{"compound": "a-In-Ga-O (cation ratio In:Ga = 1:2)", "system": "Ga atom (bonded to 4 O; 1.73 Å from the defect) at an O vacancy (charge +2; the missing O was bonded to 1 In and 2 Ga; nearest metals Ga at 1.7 Å, Ga at 2.0 Å, In at 2.5 Å, Ga at 3.0 Å and Ga at 3.0 Å)", "method": "r2SCAN meta-GGA", "remark": "such values missed their lab check; a learned potential made the glass", "⁷¹Ga C_Q [MHz]": 12.7, "quadrupolar asymmetry": 0.76}
{"compound": "diamond cubic Si", "space_group": "Fd-3m, No. 227", "system": "Pt_Si–C_i center, total spin moment of 1 μB in the +1 charge state and 0 μB in the 0 charge state, with a metastable structure in the 0 charge state", "method": "HISS", "remark": "the same atoms are lower as another defect; a lower electronic state was found; from an extrapolated curve; such barriers missed their lab check, and real ones can be far lower", "classical thermal barrier for electron capture from the 1D configuration-coordinate model, starting charge state +1 [eV]": 1.17}
{"compound": "one CO2 molecule on suspended monolayer h-BN containing an 16-atom pore of four rings fused as in pyrene, edged by 10 atoms each terminated with one H", "system": "physisorbed on the upper side of the relaxed defect, whose two faces are inequivalent", "method": "HSE06-D3(BJ) on r²SCAN+rVV10 geometries", "calculated Eg at Γ (122-atom periodic sheet) [eV]": 5.72}
{"compound": "HfO2", "system": "O knock-on, monoclinic baddeleyite, a < b < c, β = 99°, bonded to 3 Hf, 192-atom supercell at 0 K, recoil along [-0.48 0.21 1], 46° from pointing at a bonded neighbour, impact parameter 1.1 Å to the O atom 2.5 Å ahead", "method": "r²SCAN molecular dynamics", "maximum kinetic energy of any atom other than the PKA at a recoil energy of 35.7 eV [eV]": 4.8, "maximum kinetic energy of any atom other than the PKA at a recoil energy of 42.8 eV [eV]": 7.6, "maximum kinetic energy of any atom other than the PKA at a recoil energy of 51.4 eV [eV]": 10.8, "maximum kinetic energy of any atom other than the PKA at a recoil energy of 61.6 eV [eV]": 13.3, "maximum kinetic energy of any atom other than the PKA at a recoil energy of 74 eV [eV]": 14.4}